* β-gallium sesquioxide, S incorporated on the O sublattice, site 4i at 0.16 0 0.61: r2SCAN with HSE06 band edges (remark: further charges may be stable) ZPL energy for electron capture by the +2 charge state 2.48 eV, lattice relaxation energy for electron capture by the +2 charge state 2.39 eV, mean energy of the phonons coupled to electron capture by a center of charge +2 34 meV, lower bound on the electron–phonon coupling strength (Huang–Rhys S) for electron capture at defect charge +2 69.8, classical electron capture barrier ΔE_b (initial charge +2) 0.00 eV
* ordered CdTe0.25Se0.75 in No. 215, Se-on-Cd antisite: HSE06 ZPL energy for electron capture by the +1 charge state 1.09 eV, lattice relaxation energy for electron capture by the +1 charge state 0.60 eV, mean energy of the phonons coupled to electron capture by a center of charge +1 18 meV, lower bound on the electron–phonon coupling strength (Huang–Rhys S) for electron capture at defect charge +1 33.6, classical electron capture barrier ΔE_b (initial charge +1) 0.10 eV, emission peak energy for radiative electron capture in charge state +1 0.49 eV